compound; symmetry; system; theory; remark; result
CoSi; P213; antisite disorder, long-range order parameter 0.90, where 1 is ordered and 0 random, begun with parallel moments; r2SCAN on PBEsol geometries; this functional tends to overestimate metals' moments; "density of states at the Fermi level 0.28 states/(eV atom); E − E_perfect per atom 0.118 eV atom⁻¹"
cubic gallium monophosphide; -; O replacing P (O(P)), charge state +1; HSE06 (partly with r2SCAN force constants) + T-matrix; "not checked against measurements; the defect's scattering is probably a little low; a charged defect's resonance can depend on the cell's size"; frequency of the lowest phonon-scattering resonance, sharp or broad, determined from scattering phase shifts 2.1 THz
amorphous oxide of Ga and Zn in the atomic ratio 2:1; -; "Ga atom (bonded to 4 O; 2.91 Å from the defect) at interstitial H (charge -1; as H on metal; nearest metals Ga at 1.6 Å, Zn at 1.8 Å, Ga at 2.9 Å, Ga at 3.2 Å and Zn at 3.2 Å)"; r2SCAN; "such values missed their lab check; a learned potential made the glass; usually not the lowest form at this charge"; "⁷¹Ga QCC (C_Q) -14.9 MHz; electric field gradient asymmetry parameter 0.67"
amorphous oxide of In and Zn in the atomic ratio 5:1; -; "In atom (bonded to 5 O; 2.44 Å from the defect) at an O vacancy (charge 0; the missing O was bonded to 4 In; nearest metals In at 1.9 Å, In at 1.9 Å, In at 2.3 Å, In at 2.4 Å and In at 3.8 Å)"; r2SCAN; "such values missed their lab check, which had only other elements; a learned potential made the glass; it may ionize in a larger cell; the sign means little, as η is near 1"; "nuclear quadrupole interaction constant C_Q(¹¹⁵In) 325 MHz; electric field gradient asymmetry parameter 0.93"
diarsenic triselenide; #12; Al interstitial defect (Al(i)); r2SCAN+rVV10 with HSE06 band edges; "a lower state may be missing; a further charge may be stable; this method missed its lab check"; lowest thermodynamically stable charge state 0.00 e
H interstitial near where Al2SiO5 meets the (0001) face of GaN; -; 2.3 Å on the Al2SiO5 side of interface 2 (N-face GaN(000-1)/a-Al2SiO5), bonded to 2 O at charge +1 and 1 Al at charge -1, EF = VBM(GaN), reservoir: H2 molecules; HISS; "one site in one model; the H stays a proton, with its electrons on the stack's own atoms; not checked against measurements"; defect formation energy in charge state 0 2.19 eV
Fe₁ on the siloxane-bridged α-quartz SiO2(0001) surface; -; -; PBEsol; the same calculation in r2SCAN+rVV10 missed its lab check on barriers; "adatom migration barrier for hopping in the most favourable direction 0.111 eV; Ea for hopping along the second-fastest diffusion direction 0.117 eV"
iridium monosilicide; #62; Al replacing Si (Al(Si)); RPBE on r2SCAN geometries; not checked against measurements; heat of solution of aluminum (references: bulk Al and bulk Si) 0.20 eV
cubic Sc2O3; Ia-3; Zr on Sc's site next to Zr on Sc's site, charge 0, on the Sc site with 6 O at 2.08 to 2.16 Å; r2SCAN; -; "QTAIM charge of a single O atom 3.1 Å away from the defect centre -1.39 e; QTAIM charge of a single O atom 3.5 Å away from the defect centre -1.39 e; QTAIM charge of a single Sc atom 3.7 Å away from the defect centre 2.07 e; QTAIM charge of a single O atom 3.8 Å away from the defect centre -1.38 e; QTAIM charge of a single O atom 4.0 Å away from the defect centre -1.38 e; QTAIM charge of a single Sc atom 4.5 Å away from the defect centre 2.07 e"
cyclo[CH(SiI)CHCHCHCH]* → cyclo[CH(Si)CHCHCHCH]* + I* on the Si-terminated HfSi(210) surface (b < c < a setting); -; -; r2SCAN+rVV10//rev-vdW-DF2; the same calculation in rev-vdW-DF2 missed its lab check; forward activation barrier from the adsorbed reactant 0.28 eV
clean GaAs(110); -; "reaction Ga(CH3)3(g) → Ga(CH3)2* + CH3* (dissociative adsorption; Ga(CH3)2 goes to the Bi atom and CH3 to the Ga atom) at two bonded surface atoms (bare Ga and bare Bi), 1.35 nm² cell"; ωB97M-V//r2SCAN+rVV10; "r2SCAN+rVV10 missed its lab check on barriers; a barrierless path may exist"; "forward activation energy, maximum minimum-to-transition-state rise 0.23 eV; apparent barrier referenced to separated reactants -0.41 eV; reverse barrier 0.65 eV; overall activation energy, largest rise from any state to a later one 0.23 eV"
bare AlN(10-10); -; ordered monolayer of the thiol C11H24S (R-SH → RS* + H*, R = undecyl, H* on a surface anion), 4.32 molecules per nm², 2 per cell; rev-vdW-DF2; not checked against measurements; "average reaction energy per adsorbate (uncoated surface and gas as reference, negative = favourable) -3.81 eV; energy change per unit area on reaction of the gas with the uncoated surface (negative if energy is released) -16.4 eV/nm²"